Bi adatom at a close-packed Au(100) step
functional: RPBE
remark: the same calculation in r2SCAN+rVV10 missed its lab check on barriers
migration barrier on the upper terrace, by hopping: 0.740 eV
migration barrier along the step bottom, by hopping: 0.335 eV
step-edge crossing barrier for a downward hop, referenced to the adatom at the upper edge: 0.960 eV
ES barrier for descent by hopping, E<sub>saddle</sub>(step) − E<sub>saddle</sub>(terrace): 0.143 eV
E<sub>ex</sub> for descent of the step (from the upper edge): 0.684 eV
E<sub>ES</sub> (exchange), descent saddle relative to terrace saddle: -0.133 eV

individual Sn adatom at the Rh(111) B-step with triangular microfacets
functional: DFT (PBEsol)
remark: the same calculation in r2SCAN+rVV10 missed its lab check on barriers
migration barrier on the upper terrace, by hopping: 0.131 eV
migration barrier along the step bottom, by hopping: 0.468 eV
step-edge crossing barrier for a downward hop, referenced to the adatom at the upper edge: 0.560 eV
ES barrier for descent by hopping, E<sub>saddle</sub>(step) − E<sub>saddle</sub>(terrace): 0.524 eV
E<sub>ex</sub> for descent of the step (from the upper edge): 0.605 eV
E<sub>ES</sub> (exchange), descent saddle relative to terrace saddle: 0.569 eV

a single Ni adatom at a B step (with a triangular microfacet) of Ir(111)
functional: RPBE
remark: the same calculation in r2SCAN+rVV10 missed its lab check on barriers
migration barrier on the upper terrace, by hopping: 0.196 eV
migration barrier along the step bottom, by hopping: 0.542 eV
step-edge crossing barrier for a downward hop, referenced to the adatom at the upper edge: 0.353 eV
ES barrier for descent by hopping, E<sub>saddle</sub>(step) − E<sub>saddle</sub>(terrace): 0.129 eV
E<sub>ex</sub> for descent of the step (from the upper edge): 0.913 eV
E<sub>ES</sub> (exchange), descent saddle relative to terrace saddle: 0.689 eV

individual Mn adatom at the Pd(111) B-step with triangular microfacets
functional: DFT (PBEsol)
remark: the same calculation in r2SCAN+rVV10 missed its lab check on barriers
migration barrier on the upper terrace, by hopping: 0.108 eV
migration barrier along the step bottom, by hopping: 0.327 eV
step-edge crossing barrier for a downward hop, referenced to the adatom at the upper edge: 0.705 eV
ES barrier for descent by hopping, E<sub>saddle</sub>(step) − E<sub>saddle</sub>(terrace): 0.659 eV
E<sub>ex</sub> for descent of the step (from the upper edge): 0.231 eV
E<sub>ES</sub> (exchange), descent saddle relative to terrace saddle: 0.185 eV

individual Mn adatom at the Ru(0001) B-step with triangular microfacets
functional: DFT (PBEsol)
remark: the same calculation in r2SCAN+rVV10 missed its lab check on barriers; the search for paths was incomplete; a saddle lies slightly off the traced path
migration barrier on the upper terrace, by hopping: 0.205 eV
migration barrier along the step bottom, by hopping: 0.331 eV
step-edge crossing barrier for a downward hop, referenced to the adatom at the upper edge: 0.665 eV
ES barrier for descent by hopping, E<sub>saddle</sub>(step) − E<sub>saddle</sub>(terrace): 0.597 eV
E<sub>ex</sub> for descent of the step (from the upper edge): 0.903 eV
E<sub>ES</sub> (exchange), descent saddle relative to terrace saddle: 0.834 eV

isolated Au adatom on Zn(0001) at an A step (square microfacet)
functional: r2SCAN+rVV10
remark: this method missed its lab check on barriers
migration barrier on the upper terrace, by hopping: 0.101 eV
migration barrier along the step bottom, by hopping: 0.377 eV
step-edge crossing barrier for a downward hop, referenced to the adatom at the upper edge: 0.027 eV
ES barrier for descent by hopping, E<sub>saddle</sub>(step) − E<sub>saddle</sub>(terrace): -0.175 eV